1. Cu₆Pt₂Pd₃ (space group R3̄m): DFT-r2SCAN ε″ (interband, 0.5 eV) 79, ε″ (interband, 0.75 eV) 52, ε″ (interband, 1 eV) 36, ε″ (interband, 1.25 eV) 28, ε″ (interband, 1.5 eV) 22, ε″ (interband, 2 eV) 16
2. Tl₂Au (space group I4/mcm): DFT-r2SCAN ε″ (interband, 0.5 eV) 76, ε″ (interband, 0.75 eV) 66, ε″ (interband, 1 eV) 58, ε″ (interband, 1.25 eV) 46, ε″ (interband, 1.5 eV) 27, ε″ (interband, 2 eV) 22
3. Nb₆ZnS₈ (space group P3̄): DFT-r2SCAN ε″ (interband, 3 eV) 11, ε″ (interband, 5 eV) 10
4. Pd₃La₂P (space group Fmmm): DFT-r2SCAN ε″ (interband, 3 eV) 12, ε″ (interband, 5 eV) 8.4
5. In₂Au₈Y (space group C2/m): DFT-r2SCAN ε″ (interband, 3 eV) 7.7, ε″ (interband, 5 eV) 5.4
6. Zn₅Au₆Mg (space group Immm): DFT-r2SCAN ε″ (interband, 0.5 eV) 63, ε″ (interband, 0.75 eV) 22, ε″ (interband, 1 eV) 20, ε″ (interband, 1.25 eV) 13, ε″ (interband, 1.5 eV) 9.3, ε″ (interband, 2 eV) 15
7. MoGe2 (space group P6222): DFT-r2SCAN ε″ (interband, 0.5 eV) 5.2, ε″ (interband, 0.75 eV) 11, ε″ (interband, 1 eV) 19, ε″ (interband, 1.25 eV) 31, ε″ (interband, 1.5 eV) 36, ε″ (interband, 2 eV) 27
8. La₆C₂NF₃ (space group C2/m): DFT-r2SCAN ε″ (interband, 3 eV) 4.0, ε″ (interband, 5 eV) 5.6
9. Ga₁₂Mg (space group Im3̄): DFT-r2SCAN ε″ (interband, 3 eV) 6.1, ε″ (interband, 5 eV) 1.6
10. TiInSe₂ (space group R3m): DFT-r2SCAN ε″ (interband, 0.5 eV) 22, ε″ (interband, 0.75 eV) 35, ε″ (interband, 1 eV) 28, ε″ (interband, 1.25 eV) 17, ε″ (interband, 1.5 eV) 12, ε″ (interband, 2 eV) 7.0
11. Y3Pd4Ga2 (space group C2/m): DFT-r2SCAN ε″ (interband, 3 eV) 9.2, ε″ (interband, 5 eV) 6.2
12. InCu₈Mg₃ (space group P3m1): DFT-r2SCAN ε″ (interband, 3 eV) 8.3, ε″ (interband, 5 eV) 4.6
13. Bi₄GaSr₄ (space group P4₂/nmc): r2SCAN+rVV10 ε″ (interband, 3 eV) 11, ε″ (interband, 5 eV) 7.7
14. Y2IrGa3 (space group P63/mmc): DFT-r2SCAN ε″ (interband, 3 eV) 16, ε″ (interband, 5 eV) 9.4
15. Au₄Sb₂Te₃ (space group C2/m): r2SCAN+rVV10 ε″ (interband, 0.5 eV) 179, ε″ (interband, 0.75 eV) 113, ε″ (interband, 1 eV) 74, ε″ (interband, 1.25 eV) 53, ε″ (interband, 1.5 eV) 40, ε″ (interband, 2 eV) 21
16. AlCu₁₄Si (space group Amm2): DFT-r2SCAN ε″ (interband, 3 eV) 7.4, ε″ (interband, 5 eV) 6.6
17. Ru₂SrGeP (space group I4mm): DFT-r2SCAN ε″ (interband, 0.5 eV) 17, ε″ (interband, 0.75 eV) 11, ε″ (interband, 1 eV) 11, ε″ (interband, 1.25 eV) 11, ε″ (interband, 1.5 eV) 16, ε″ (interband, 2 eV) 12
18. PtRh₂Mo (space group Ama2): DFT-r2SCAN ε″ (interband, 0.5 eV) 111, ε″ (interband, 0.75 eV) 63, ε″ (interband, 1 eV) 55, ε″ (interband, 1.25 eV) 49, ε″ (interband, 1.5 eV) 47, ε″ (interband, 2 eV) 50
19. Ag6GaSb (space group P4/mmm): DFT-r2SCAN ε″ (interband, 0.5 eV) 115, ε″ (interband, 0.75 eV) 67, ε″ (interband, 1 eV) 26, ε″ (interband, 1.25 eV) 16, ε″ (interband, 1.5 eV) 13, ε″ (interband, 2 eV) 11
20. Nb2NiGe2 (space group C2/m): DFT-r2SCAN ε″ (interband, 0.5 eV) 68, ε″ (interband, 0.75 eV) 47, ε″ (interband, 1 eV) 37, ε″ (interband, 1.25 eV) 30, ε″ (interband, 1.5 eV) 26, ε″ (interband, 2 eV) 24
21. SnLa₂Te (space group R3̄m): r2SCAN+rVV10 ε″ (interband, 0.5 eV) 19, ε″ (interband, 0.75 eV) 17, ε″ (interband, 1 eV) 15, ε″ (interband, 1.25 eV) 13, ε″ (interband, 1.5 eV) 12, ε″ (interband, 2 eV) 11
22. Au₄Cu₅ (space group I4/mmm): DFT-r2SCAN ε″ (interband, 3 eV) 7.6, ε″ (interband, 5 eV) 4.8
23. Al₄CuPt₃Y₂ (space group P4̄m2): DFT-r2SCAN ε″ (interband, 0.5 eV) 97, ε″ (interband, 0.75 eV) 57, ε″ (interband, 1 eV) 35, ε″ (interband, 1.25 eV) 24, ε″ (interband, 1.5 eV) 20, ε″ (interband, 2 eV) 11
24. Y3Sn4 (space group Cmcm): DFT-r2SCAN ε″ (interband, 0.5 eV) 22, ε″ (interband, 0.75 eV) 31, ε″ (interband, 1 eV) 30, ε″ (interband, 1.25 eV) 33, ε″ (interband, 1.5 eV) 27, ε″ (interband, 2 eV) 18